Simulation summary

crystal; symmetry; case; theory; remark; result
adsorbate-free (0001) surface of the α polymorph of Al2O3; -; gain peak (mostly the symmetric N-C stretch of CH3 bonded to N) in the infrared difference spectrum (after less before, reacting groups only, field normal to the surface, 20 cm-1 line width) of the step SiMe2(NMe2)2 → SiMe2(NMe2)* + NMe2*, cell area 1.4 nm²; r²SCAN+rVV10; "such values missed their lab check in r2SCAN+rVV10; other bonds also changed, which the equation doesn't show; the product may have lower forms"; harmonic frequency ω 1001 1/cm
(0001) surface of β-Si3N4 bearing 6.0 NH2 and 6.0 NH per square nanometer; -; band of the rock of NH2 bonded to Si (4 modes per cell) at the reacting site before the step Ru(chd)(CO)3 → Ru(chd)(CO)2* + CO (chd = 1,3-cyclohexadiene), cell area 1.5 nm²; r²SCAN+rVV10; "such values missed their lab check in r2SCAN+rVV10; less sure, as it couples to atoms that were held"; "ω_harm (intensity-weighted mean) 882 1/cm; vibrational wavenumber in the harmonic approximation with hydrogen exchanged for deuterium 704 1/cm"
zinc-blende AlAs; F-43m; C on As's site next to Te on As's site, charge 0, Cs symmetry, local vibrational mode: the highest of 13 found about its light atoms, mainly a stretch of Al-C; DFT (r2SCAN); further local modes may be missing; "harmonic frequency ω 647 1/cm; harmonic vibrational frequency (64-site supercell, single k-point) 639 1/cm; harmonic vibrational wavenumber after ¹²C → ¹³C isotopic substitution of the defect's C 626 1/cm"
monoclinic ZrO2; P2_1/c, monoclinic; magnesium–carbon complex (MgZr–CO), charge 0, at a 3-fold site of O, C1 symmetry, local vibrational mode: the only one, mainly a stretch of O-C; DFT (r2SCAN); its lab check passed, but had no case like this; "harmonic frequency ω 1235 1/cm; harmonic vibrational wavenumber after ¹²C → ¹³C isotopic substitution of the defect's C 1206 1/cm; harmonic frequency ω with an O atom 1.32 Å away from the defect's C labeled as ¹⁸O instead of ¹⁶O 1208 1/cm"
(101)-oriented alpha-cristobalite SiO2 with 4.9 Q3 Si-OH surface sites per nm²; -; band of the symmetric Al-C stretch of CH3 bonded to Al (one mode per cell) at the reacting site after the step Hf-O-H* + AlMe3 → Hf-O-AlMe2* + CH4 (earlier: HfCl4 binds at O-H and loses Cl as HCl, then H2O replaces the grafted group's Cl with OH, releasing HCl (three times)), cell area 1.6 nm²; r²SCAN+rVV10; "such values missed their lab check in r2SCAN+rVV10; the product may have lower forms"; "harmonic frequency ω 566 1/cm; vibrational wavenumber in the harmonic approximation with hydrogen exchanged for deuterium 511 1/cm"
2H-WSe2; -; chlorine–chlorine complex (ClSe–ClSe), 2H polytype, at the measured lattice, charge -1, C2v but nearly D3h symmetry, local vibrational mode: the only one, in a phonon gap; DFT (PBEsol); its lab check passed, but had no case like this; harmonic frequency ω 157 1/cm
beta-Ga2O3; C2/m; Be on Ga's site next to Fe on Ga's site, charge +1, at a 4-fold site of Ga and a 6-fold site of Ga, C1 symmetry, local vibrational mode: the 2nd highest of 2; DFT (r2SCAN); "its lab check passed, but had no case like this; may lie within the host's longitudinal optical band"; harmonic frequency ω 857 1/cm
GaN; -; beryllium–boron complex (Be_i–B_Ga), charge +2, Cs symmetry, local vibrational mode: the highest of 13, mainly a stretch of N-B; HSE06 at r²SCAN's lattice; -; harmonic frequency ω 1140 1/cm